Task: estimate the DFT-r2SCAN result for Tl3VO4 in Imm2.
Answer: theoretical least direct gap 2.88 eV